First-principles data

1. V_O + 2 F near the a-La$_{2}$O$_{3}$/a-SiO$_{2}$ interface, distance from interface 1 into the amorphous La$_{2}$O$_{3}$: 1.8 Å: r²SCAN (remark: one site in one model; includes a wider rearrangement of the stack; involves a charge at which the stack's own anions bond to each other; the same calculation in HSE06 missed its lab check) (+2/0) charge transition level above the VBM of amorphous La$_{2}$O$_{3}$ 0.82 eV
2. an O vacancy near the interface of amorphous La2O3 on amorphous HfO2, 0.4 Å into the amorphous La2O3 from interface 2, at a site bonded to 1 Hf + 3 La: HSE (remark: one site in one model; the glass itself may hold the carrier; this method missed its lab check) (+1/0) charge transition level above the VBM of amorphous La$_{2}$O$_{3}$ 3.80 eV, depth of the (+1/0) defect level below the conduction band edge of amorphous La$_{2}$O$_{3}$ 0.92 eV, (+1/0) charge transition level above the VBM of amorphous HfO$_{2}$ 4.54 eV, depth of the (+1/0) defect level below the conduction band edge of amorphous HfO$_{2}$ 1.01 eV